First-principles data

Ge4WSnO8 (P2/m); DFT (PBEsol) (remark: doubtful); average of the 6 shortest interatomic distances from the W site: 2.019 Å
WHfN2 (C2/m); DFT (PBEsol); average of the 6 shortest interatomic distances from the W site: 2.208 Å
V2WHfO8 (P2); DFT (PBE); average of the 6 shortest interatomic distances from the W site: 1.947 Å